DFT results

compound, symmetry, system, functional, remark, γ_surf [J m-2]
ordered Ga₀.₂Al₀.₈N (001) surface, #71, film 21.7 angstroms in thickness, PET-OMAD-S (machine-learned potential), -, 3.28
Zr₂TaC₂N (112̄0) surface, #156, film 9.7 angstroms in thickness, HSE06 hybrid DFT, doubtful: it includes the strain energy of another functional's geometry, 3.13
NbAuSe₂ (101̄0) surface, #194, film 8.9 angstroms in thickness, PET-OMAD-S (machine-learned potential), -, 0.76
SrSbS₂I (010) surface, #11, film 15.7 angstroms in thickness, HSE06 hybrid DFT, doubtful: it includes the strain energy of another functional's geometry, 0.13
Ca₂Ni₂Zn (100) surface, #71, film 8.2 angstroms in thickness, r²SCAN-L, doubtful: it includes the strain energy of another functional's geometry, 0.96
thenardite-type Cd₂SiO₄ (001) surface, -, film 14.8 angstroms in thickness, MACE-MPA-0 (machine-learned potential), -, 0.74
CoNiSi₂ (010) surface, #26, film 11.5 angstroms in thickness, MACE-MPA-0 (machine-learned potential), -, 2.96
chalcopyrite ZnGeN₂ (110) surface, -, film 8.0 angstroms in thickness, DFT (PBEsol), -, 1.88
Sr₂PdIn₂Sn₄ (101) surface, #139, film 5.7 angstroms in thickness, r²SCAN+D3(BJ)-ATM, -, 0.61
MgPtIn (110) surface, #216, film 8.9 angstroms in thickness, HSE06 hybrid DFT, doubtful: it includes the strain energy of another functional's geometry, 0.92
TaNiCu (112̄0) surface, #187, film 6.2 angstroms in thickness, r2SCAN meta-GGA, -, 2.63
Mg₄PdAu₂ (0001) surface, #166, film 14.6 angstroms in thickness, HSE06 hybrid DFT, doubtful: it includes the strain energy of another functional's geometry, 0.82
LaNi₂Ga (101̄0) surface, #166, film 12.0 angstroms in thickness, HSE06 hybrid DFT, doubtful: it includes the strain energy of another functional's geometry, 1.52
Ti₄CO (110) surface, #109, film 7.4 angstroms in thickness, HISS, doubtful: it includes the strain energy of another functional's geometry, 2.89
Rb2MgZn2Se4, C2/m, "(010) surface, 6.0 Å film", PET-OMat-S (machine-learned potential), -, 0.40
CoGaGe (110) surface, #216, film 9.8 angstroms in thickness, r2SCAN meta-GGA, -, 1.31
Ti2WAl, Fm-3m, "(110) surface, 11.1 Å film", EAM (force field), -, 1.44
La3AuAg3, Imm2, "(100) surface, 9.3 Å film", r2SCAN meta-GGA, -, 0.89
YPd₂Sn (101̄0) surface, #194, film 11.8 angstroms in thickness, HSE06 hybrid DFT, doubtful: it includes the strain energy of another functional's geometry, 1.47
SrO₂ (010) surface, #15, film 3.8 angstroms in thickness, HSE06 hybrid DFT, -, 0.76
Fe₄Ni₅ (010) surface, #71, film 17.6 angstroms in thickness, r2SCAN meta-GGA, doubtful: a label or description may not fit the structure that was computed, 2.58
TiTa₂Nb₂ (110) surface, #12, film 8.7 angstroms in thickness, r2SCAN meta-GGA, -, 2.53
Si4C3Ge, Pmc21, "(010) surface, 11.3 Å film", HSE06 hybrid DFT, -, 1.59
In₂GeS (110) surface, #122, film 4.2 angstroms in thickness, WC, doubtful: it includes the strain energy of another functional's geometry, 0.41
GaAlPSb (010) surface, #8, film 8.2 angstroms in thickness, r2SCAN meta-GGA, -, 0.57
Ca₃Mg₂Ag (110) surface, #123, film 10.5 angstroms in thickness, DFT-LDA, doubtful: it includes the strain energy of another functional's geometry, 0.80
NbMo₂ (110) surface, #139, film 9.0 angstroms in thickness, HSE06 hybrid DFT, doubtful: it includes the strain energy of another functional's geometry, 3.05
BaHg₂ (110) surface, #74, film 8.6 angstroms in thickness, DFT (PBEsol), -, 0.62
Zr₂V₃Ru (101̄0) surface, #194, film 13.6 angstroms in thickness, HSE06 hybrid DFT, doubtful: it includes the strain energy of another functional's geometry, 2.37
SrLaCo (001) surface, #63, film 9.8 angstroms in thickness, vdW-DF2, -, 0.69
GeSc2Te4, I-4m2, "(100) surface, 8.7 Å film", DFT-LDA, doubtful: it includes the strain energy of another functional's geometry, 0.43
NaAcPo₂ (101̄0) surface, #166, film 8.3 angstroms in thickness, optPBE-vdW, doubtful: it includes the strain energy of another functional's geometry, 0.67